Simulation summary

In₅NP₂As₂ (Cm), point defect V_In[0] (site 3 of 5), supercell size: 30 atoms | r2SCAN+D3(BJ)-ATM | total magnetic moment per cell 0.926 μB | maximum local spin moment 0.099 μB
Tl₃TaS₄ (I4̄3m), point defect Nb_Ta, on 1 of 4 sublattice sites | hybrid DFT (HSE06) | calculated largest eigenvalue gap in the neighborhood of the Fermi level 3.263 eV | calculated energy of the lowest unoccupied state relative to the highest occupied state 3.263 eV; vs lab value: undoped Tl3TaS4 (I-43m): band gap = 2.6 eV
ordered Ba₀.₅Ca₀.₅As (112̄0) (P6̄m2), 7.1 Å thick | HISS+SOC (remark: doubtful: the gap is so narrow that the bands may be crossed or inverted) | calculated Eg^dir 0.249 eV
Zr₃Al₂ (P4₂/mnm) | hybrid DFT (HSE06) | density of states within about 0.4 eV of the Fermi energy 0.752 states/eV per atom
hexagonal LaH₃O₃ (0001) (P6₃/m), 5.7 Å thick | DFT (r2SCAN) | surface formation energy 0.73 J m⁻²
LaPtNi₂ (C2/m), point defect V_La[0] (20-fold site), supercell size: 36 atoms | DFT (r2SCAN) | average nearest-neighbor outward relaxation at the defect site -0.125 Å | largest atomic shift in the host crystal 1.570 Å
Ti3MoC3N (R3m) | DFT (r2SCAN) | density of states within about 0.4 eV of the Fermi energy 0.350 states/eV per atom
Sc2MoAl3 (R-3m), Nb substituting for Sc, 1 in 16 | DFT (PBEsol) | density of states within about 0.4 eV of the Fermi energy 0.730 states/eV per atom